Computed values

Compound, Symmetry, System, Theory, Remark, Result, measured
NiLaBN, #129, "(001) slab, d_slab = 14.9 Å", RPBE, doubtful: it includes the strain energy of another functional's geometry, surface energy per unit area 0.63 J m-2, -
TiCoSi, Pnma, "(001) surface, 10.3 Å film", MACE-MPA-0 (machine-learned potential), -, surface energy per unit area 2.77 J m-2, -
Cd2MgSeTe2, #156, "(11-20) slab, d_slab = 6.8 Å", WC, -, calculated band gap 1.89 eV, -
Nb5Se4, I4/m, "neutral Nb interstitial, 27-atom cell", LAK, -, average DOS within approximately ±0.4 eV of the Fermi level 0.490 states/eV per atom, -
In6PAs5, #1, -, PBEsol, -, calculated electronic gap between occupied and empty levels 0.000 eV, -
AlGa4P4As, #160, "(11-20) slab, d_slab = 7.8 Å", WC, -, CBM depth below vacuum 4.16 eV, -
ordered CdSe0.5Te0.5, #156, "(11-20) slab, d_slab = 6.7 Å", PBE, doubtful: it includes the strain energy of another functional's geometry, surface energy per unit area 0.20 J m-2, -
iron diantimonide (FeSb2), #58, -, LDA, -, formation enthalpy -0.02 eV/atom, formation enthalpy = -15.1 kJ/mol (298 K)
AlSc2N3, #71, "(001) slab, d_slab = 18.3 Å", WC, -, CBM depth below vacuum 2.72 eV, -
Hg2Sr3, #127, "(100) slab, d_slab = 9.1 Å", PBE, -, work function Φ 2.80 eV, -
ScNa3Cl6, #14, "In dopant on a Sc site, substituted fraction x = 1/4", PBE, -, unit-cell parameter a 6.797 Å; unit-cell parameter b 7.217 Å; cell parameter along the c axis 12.16 Å; mean distance between the dopant and its 6 nearest neighbours 2.555 Å; ΔV/V (per-atom volumes) 0.569 %, -
Zr2LaKO6, #121, -, HSE06, -, calculated band gap 5.26 eV, -
Sn2Cu2La, #129, -, PET-MAD-S 1.6 (machine-learned potential), -, formation enthalpy -0.49 eV/atom, -
MoSTe, P-3m1, -, PET-MAD-S 1.6+D3(BJ) (machine-learned potential), -, formation enthalpy -0.61 eV/atom, -
ordered ScAs0.75P0.25, #221, -, HSEsol, -, calculated band gap 0.00 eV, -
AlInSbAs, #156, "neutral vacant In site (next to 4 Sb), 36-atom supercell, elemental reference states", PBEsol+D3(BJ), doubtful: it includes the strain energy of another functional's geometry, energy of formation 1.58 eV, -
2H-tantalum disulfide, #194, "isolated sheet, 1 ML", PBE+D3(BJ), -, cleavage energy Ecl 0.53 J m-2, -
HfZrTiN3, P3m1, -, PBE, -, unit-cell parameter a 3.168 Å; cell parameter along the c axis 7.711 Å, -
PdPtSi2, #26, "(010) slab, d_slab = 18.0 Å", WC, -, work function Φ 4.84 eV, -
BaSrHfTiO6, F-43m, -, PBEsol, -, cell volume per atom 13.2 Å^3/atom, -
HfZrTaVTe8, P2/m, -, LAK, doubtful: it includes the strain energy of another functional's geometry, excess enthalpy over a mechanical mixture of P2/m HfZrTa2Te8 and P2/m HfZrV2Te8 -24.24 meV atom⁻¹, -
Ag8S3O, F-43m, -, r2SCAN0+D4, doubtful: it includes the strain energy of another functional's geometry, excess enthalpy over a mechanical mixture of Pn-3m Ag2O and Pn-3m Ag2S 30.77 meV atom⁻¹, -
ThGeTe, #139, "Cl dopant on a Te site, substituted fraction x = 1/10", optB86b-vdW, doubtful, average DOS within approximately ±0.4 eV of the Fermi level 0.281 states/eV per atom, -
ordered Mg0.5Cd0.5S, #156, "(11-20) slab, d_slab = 6.2 Å", PET-MAD-S 1.6 (machine-learned potential), -, surface energy per unit area 0.56 J m-2, -
δ-molybdenum mononitride, #186, -, PBEsol, -, average DOS within approximately ±0.4 eV of the Fermi level 0.405 states/eV per atom, -
Zr3NbN4, Cmmm, "S substituting for N (next to 1 Nb and 5 Zr), 1 in 16", PBEsol, -, average DOS within approximately ±0.4 eV of the Fermi level 0.362 states/eV per atom, -
ordered PtGe0.5Si0.5, #11, "(010) slab, d_slab = 3.7 Å", BLYP, -, work function Φ 4.58 eV, -
ordered Si0.125Ge0.875, #215, -, PBEsol, -, calculated density 4.976 g/cc; unit-cell parameter a 5.636 Å; average nearest-neighbor distance around Si (CN = 4) 2.412 Å; average nearest-neighbor distance around Ge (CN = 4) 2.445 Å, -
SnSiGe2O8, #5, -, r2SCAN, -, mean electronic dielectric constant ε∞ 2.759; n∞ (orientational average) 1.661, -
Nb2LiNaO6, #146, -, PBEsol, -, calculated max. energy gap near EF 3.148 eV; calculated electronic gap between occupied and empty levels 3.148 eV, -
ordered Rb0.5K0.5Cl, #123, "Sr dopant on a Rb site, with 25% strontium", LDA, -, calculated max. energy gap near EF 2.988 eV; calculated electronic gap between occupied and empty levels 0.000 eV, -
MoTaSe4, #164, "P dopant on a Se site (site 2 of 4), substituted fraction x = 1/24", PBE+D3(BJ), -, average DOS within approximately ±0.4 eV of the Fermi level 0.366 states/eV per atom, -